Calculated properties

compound & space group & case & method & remark & result \\
\hline
N₈Pb₃Si₃ & P6̄ & +0.8% (0001) biaxial strain & PET-MAD-S 1.6 (machine-learned potential) & - & elastic strain energy 1.123 meV per atom; mean in-plane normal stress in the tension-positive convention 1.605 GPa \\
Ca₂Cd₃Cu₂ & C2/m & - & PET-OMat-S (machine-learned potential) & - & mean atomic volume 22.2 Å³ per atom \\
MgP₂Pb & I4̄2d & +2.4% uniaxial strain parallel to [001] & PET-OMat-S (machine-learned potential) & - & mean atomic volume 27.3 Å³ per atom \\
HfFePb & Pnma & - & r²SCAN & - & computed band gap 0.00 eV \\
AsIn₂P₅Sb₂ & I4̄m2 & - & PET-OMat-S (machine-learned potential) & doubtful: it relaxed to a cell whose proportions differ from the given one's by over 8% & formation energy from the elements 0.18 eV per atom \\
CNSi₂Ti₄ & P3̄m1 & - & MS1 & - & computed band gap 0.00 eV \\
ReW3S7Te & P3m1 & - & HSE06+D3(BJ) & doubtful: it includes the strain energy of another functional's geometry & formation energy from the elements -0.71 eV per atom \\
GaInPSb & P222₁ & - & r²SCAN & - & cell parameter a 6.015 Å; b-axis length 6.036 Å; c lattice constant 5.983 Å; volumetric mass density 5.156 g/cm^3; average nearest-neighbor distance ⟨d_NN⟩ 2.529 Å; distance from antimony to the closest atom in its first coordination shell 2.638 Å \\